Computed values

r2SCAN run on Co4 Sb2 Sc1 [P4_2/mnm] finished: electrons per atom (filled shells, Sb 5p) = 3.9, band centre from the Fermi level (filled shells, Sb 5p) = -4.29 eV
r²SCAN+rVV10 run on K2BiSbS4 [P2/m] finished: electrons per atom (filled shells, K 3p) = 6.0, band centre from the valence band top (filled shells, K 3p) = -13.45 eV, electrons per atom (filled shells, Bi 6s) = 2.0, band centre from the valence band top (filled shells, Bi 6s) = -9.84 eV, electrons per atom (filled shells, Bi 6p) = 2.1, electrons per atom (filled shells, Sb 5s) = 2.0
r2SCAN run on Al1 Cu1 Sc2 [Amm2] finished: electrons per atom (filled shells, Sc 3d) = 1.8, band centre from the Fermi level (filled shells, Sc 3d) = -1.43 eV, electrons per atom (filled shells, Cu 3d) = 9.7, band centre from the Fermi level (filled shells, Cu 3d) = -3.24 eV, electrons per atom (filled shells, Al 3p) = 2.8, band centre from the Fermi level (filled shells, Al 3p) = -2.13 eV
r2SCAN run on Au1 Ni5 Pt4 [P4/mmm] finished: electrons per atom (filled shells, Ni 3d) = 8.7, band centre from the Fermi level (filled shells, Ni 3d) = -1.94 eV, electrons per atom (filled shells, Pt 5d) = 9.0, band centre from the Fermi level (filled shells, Pt 5d) = -3.72 eV, electrons per atom (filled shells, Au 5d) = 9.7, band centre from the Fermi level (filled shells, Au 5d) = -4.92 eV
r2SCAN run on Ir2 Mn1 Rh1 [I4/mmm] finished: electrons per atom (filled shells, Mn 3d) = 5.6, band centre from the Fermi level (filled shells, Mn 3d) = -2.97 eV, electrons per atom (filled shells, Rh 4d) = 8.2, band centre from the Fermi level (filled shells, Rh 4d) = -3.31 eV, electrons per atom (filled shells, Ir 5d) = 7.9, band centre from the Fermi level (filled shells, Ir 5d) = -3.47 eV
r2SCAN run on Ag3 Pd1 Sr4 [Pmm2] finished: electrons per atom (filled shells, Pd 4d) = 9.7, band centre from the Fermi level (filled shells, Pd 4d) = -2.51 eV, electrons per atom (filled shells, Ag 4d) = 9.9, band centre from the Fermi level (filled shells, Ag 4d) = -5.06 eV
r²SCAN+rVV10 run on In2 Te2 Y5 [Cmce] finished: electrons per atom (filled shells, Te 5s) = 1.6, band centre from the Fermi level (filled shells, Te 5s) = -12.54 eV, electrons per atom (filled shells, Te 5p) = 4.5, band centre from the Fermi level (filled shells, Te 5p) = -4.27 eV
r2SCAN run on Cr1 Fe4 Mn2 [P1] finished: electrons per atom (filled shells, Cr 3d) = 5.0, band centre from the Fermi level (filled shells, Cr 3d) = -2.96 eV, electrons per atom (filled shells, Mn 3d) = 5.8, band centre from the Fermi level (filled shells, Mn 3d) = -2.25 eV, electrons per atom (filled shells, Fe 3d) = 6.8, band centre from the Fermi level (filled shells, Fe 3d) = -2.43 eV
r²SCAN+rVV10 run on As1 Au1 K1 Rb1 [Ama2] finished: electrons per atom (filled shells, Rb 4p) = 6.0, band centre from the valence band top (filled shells, Rb 4p) = -12.03 eV, electrons per atom (filled shells, K 3p) = 6.0, band centre from the valence band top (filled shells, K 3p) = -14.95 eV, electrons per atom (filled shells, Au 5d) = 9.7, band centre from the valence band top (filled shells, Au 5d) = -3.80 eV
r2SCAN run on Ag1 As1 K2 O4 [I-4] finished: electrons per atom (filled shells, K 3p) = 6.0, band centre from the valence band top (filled shells, K 3p) = -12.84 eV, electrons per atom (filled shells, Ag 4d) = 9.9, band centre from the valence band top (filled shells, Ag 4d) = -1.83 eV, electrons per atom (filled shells, As 4s) = 0.5, band centre from the valence band top (filled shells, As 4s) = -8.70 eV
r2SCAN run on Ag2ZnGa3 [Pmm2] finished: electrons per atom (filled shells, Ga 4p) = 2.3, band centre from the Fermi level (filled shells, Ga 4p) = -3.91 eV
r²SCAN+U run on Ag2 As4 Ba4 Mn2 O17 [P1] finished: electrons per atom (filled shells, As 4s) = 0.7, band centre from the valence band top (filled shells, As 4s) = -8.85 eV, electrons per atom (filled shells, As 4p) = 1.4, band centre from the valence band top (filled shells, As 4p) = -5.28 eV, electrons per atom (filled shells, O 2p) = 5.1, band centre from the valence band top (filled shells, O 2p) = -3.51 eV
r2SCAN run on In1 Sb1 Ti4 [C2/m] finished: electrons per atom (filled shells, Ti 3d) = 3.0, band centre from the Fermi level (filled shells, Ti 3d) = -1.35 eV, electrons per atom (filled shells, In 5s) = 1.2, band centre from the Fermi level (filled shells, In 5s) = -6.23 eV, electrons per atom (filled shells, In 5p) = 2.6, band centre from the Fermi level (filled shells, In 5p) = -2.74 eV
r²SCAN+rVV10 run on ordered RbHg0.5Cd0.5Cl3 [I4/m] finished: electrons per atom (filled shells, Rb 4p) = 6.0, band centre from the valence band top (filled shells, Rb 4p) = -8.95 eV, electrons per atom (filled shells, Hg 5d) = 10, band centre from the valence band top (filled shells, Hg 5d) = -5.43 eV, electrons per atom (filled shells, Cd 4d) = 10, band centre from the valence band top (filled shells, Cd 4d) = -7.04 eV
r²SCAN+rVV10 run on Co1 Ho5 Sb2 [Pnma] finished: electrons per atom (filled shells, Ho 5d) = 2.2, band centre from the Fermi level (filled shells, Ho 5d) = -1.96 eV, electrons per atom (filled shells, Co 3d) = 7.9, band centre from the Fermi level (filled shells, Co 3d) = -1.69 eV, electrons per atom (filled shells, Sb 5s) = 1.5, band centre from the Fermi level (filled shells, Sb 5s) = -9.94 eV
r²SCAN+rVV10 run on C15H15ClF3NO3S [P-1] finished: electrons per atom (filled shells, C 2p) = 2.6, band centre from the valence band top (filled shells, C 2p) = -5.14 eV, electrons per atom (filled shells, H 1s) = 0.6, band centre from the valence band top (filled shells, H 1s) = -5.43 eV, electrons per atom (filled shells, O 2p) = 4.5, band centre from the valence band top (filled shells, O 2p) = -3.89 eV